Calculated properties

| Crystal | Symmetry | Case | Method | Remark | Result |
|---|---|---|---|---|---|
| monoclinic HfO2 | P21/c, #14 | interstitial hydrogen atom adjacent to indium substituting for hafnium (H_i–In_Hf), in its lowest form at each charge | HSEsol | not checked against measurements | E(+/0) - E_VBM 0.36 eV; pressure coefficient of the (+1/0) charge transition level with respect to the valence band edge 0 meV/GPa; linear pressure coefficient of E_CBM − ε(+1/0) 11 meV/GPa |
| hexagonal La2O3 | P-3m1, #164 | fluorine substituting for oxygen (F_O), on the O site with 6 La neighbours at a mean 2.73 Å, net spin 0 μB at charge +1 and 1 μB at charge 0 | HSE06 | the host itself traps this carrier about as well | E(+/0) - E_VBM 5.00 eV; E_CBM - E(+/0) 0.24 eV |